InGaZnO4 (IGZO) (P2/m), N(O)–Li(Zn) center, cations ordered, O site, first shell of 2 Ga + 2 Zn with mean distance 2.03 Å, m_tot = 2 μB at q = +2 and 1 μB at q = +1, metastable (not lowest-energy) state at q = +2 by HISS (remark: one charge is never the lowest (negative U); this method missed its lab check) → transition level above valence band (+2/+1) 1.45 eV, transition level below conduction band (+2/+1) 2.59 eV
monoclinic HfO2 (P21/c), Nb on Hf's site next to S on O's site, in its lowest form at each charge by DD-r²SCAN (remark: not checked against measurements) → transition level above valence band (0/-1) 4.67 eV, pressure coefficient of the transition level's height above the valence band (0/-1) 20 meV/GPa, pressure coefficient of the transition level's depth below the conduction band (0/-1) -12 meV/GPa
wurtzite GaN (P63mc), In on Ga's site next to a vacancy of Ga, net spin 3 μB at charge 0 and 2 μB at charge -1 by r²SCAN (remark: the spin is unsure; this method missed its lab check) → transition level above valence band (0/-1) 0.90 eV, transition level below conduction band (0/-1) 1.46 eV
Ge4SeS3 (P-1), Cl on S's site, an ordered alloy, on the 2i site with 3 Ge neighbours at a mean 2.44 Å by HSE06 (remark: this method missed its lab check) → transition level above valence band (+1/-1) 1.35 eV, transition level below conduction band (+1/-1) 0.29 eV
rutile SnO2 (P42/mnm), Al on Sn's site next to In on Sn's site, in its lowest form at each charge by HSE06 (remark: the pair may not be bound; not checked against measurements) → transition level above valence band (-1/-2) 1.42 eV, pressure coefficient of the transition level's height above the valence band (-1/-2) 1 meV/GPa, pressure coefficient of the transition level's depth below the conduction band (-1/-2) 54 meV/GPa
tetragonal BTO, Ge(Ti) defect by HSE06 (remark: the perfect host is probably unstable at 0 K; the host's gap is unsure) → transition level above valence band (+1/0) 0.51 eV, transition level below conduction band (+1/0) 2.84 eV
m-zirconium dioxide, Nb(Zr)–C(O) center, global-minimum configuration found for each charge state by DD-r²SCAN (remark: its two charges lie on unlike sites or axes; not checked against measurements) → transition level above valence band (+3/-1) 3.08 eV, pressure coefficient of the transition level's height above the valence band (+3/-1) 5 meV/GPa, pressure coefficient of the transition level's depth below the conduction band (+3/-1) -3 meV/GPa
zinc blende cadmium sulphide (F-43m), Ir(Cd) defect by DD-RSH-CAM (remark: spin-orbit coupling matters here, and is left out; less sure for a partly filled d or f shell; a charge may not be stable) → transition level above valence band (+3/+2) 0.26 eV, transition level below conduction band (+3/+2) 2.42 eV